{"compound": "orthorhombic YScZr₆Cu₄", "space_group": "Amm2", "method": "DFT (PBEsol)", "remark": "doubtful: it relaxed to a cell whose proportions differ from the given one's by over 8%", "D(E) averaged from about 0.4 eV below to about 0.4 eV above EF [states/eV per atom]": 0.892, "total energy with respect to the I4mm-ordered phase [meV atom⁻¹]": -0.304}
{"compound": "monoclinic Ir₆CoNi", "space_group": "C2/m", "system": "120° spiral spin structure", "method": "DFT-LDA", "D(E) averaged from about 0.4 eV below to about 0.4 eV above EF [states/eV per atom]": 1.189, "max. atomic spin moment ms [Bohr magnetons]": 0.029}
{"compound": "orthorhombic Ba₃Mg₆Pt₃Ag₂Au", "space_group": "Fmm2", "method": "r2SCAN meta-GGA", "remark": "doubtful: the average over energy may be far from the value at the Fermi level itself, and can even change the other way", "D(E) averaged from about 0.4 eV below to about 0.4 eV above EF [states/eV per atom]": 0.421}
{"compound": "trigonal Y₉In₃O₂", "space_group": "P3̄m1", "system": "shear strain of +1.8% between the [112̄0] and [11̄00] directions", "method": "optB88-vdW", "D(E) averaged from about 0.4 eV below to about 0.4 eV above EF [states/eV per atom]": 0.801}
{"compound": "monoclinic Au₆Si₂O₇", "space_group": "C2/m", "method": "TASK", "D(E) averaged from about 0.4 eV below to about 0.4 eV above EF [states/eV per atom]": 0.088}
{"compound": "Ca8Hg6AlCd", "space_group": "Cmmm", "method": "r2SCAN meta-GGA", "D(E) averaged from about 0.4 eV below to about 0.4 eV above EF [states/eV per atom]": 0.556}
{"compound": "trigonal Ti₃Nb₃CN₅", "space_group": "P3m1", "system": "at the lattice parameters of Ti₃Cr₃CN₅", "method": "r2SCAN meta-GGA", "D(E) averaged from about 0.4 eV below to about 0.4 eV above EF [states/eV per atom]": 0.395}
{"compound": "Sn7Si2C3", "space_group": "Cm", "method": "OFR2", "D(E) averaged from about 0.4 eV below to about 0.4 eV above EF [states/eV per atom]": 0.144}
{"compound": "rhombohedral Ba₄Pd₄Li₃CdZn₄", "space_group": "R3m", "method": "AM05", "D(E) averaged from about 0.4 eV below to about 0.4 eV above EF [states/eV per atom]": 0.554}
{"compound": "trigonal MoAl₅", "space_group": "P321", "method": "r2SCAN meta-GGA", "D(E) averaged from about 0.4 eV below to about 0.4 eV above EF [states/eV per atom]": 0.217}
{"compound": "monoclinic SrCaAgMg", "space_group": "Pm", "method": "r2SCAN meta-GGA", "D(E) averaged from about 0.4 eV below to about 0.4 eV above EF [states/eV per atom]": 0.710}
{"compound": "trigonal TiSn₃S₇Te", "space_group": "P3m1", "system": "uniaxial strain ε = +2.4% along [112̄0]", "method": "DFT-LDA", "remark": "doubtful: the average over energy may be far from the value at the Fermi level itself, and can even change the other way", "D(E) averaged from about 0.4 eV below to about 0.4 eV above EF [states/eV per atom]": 0.312}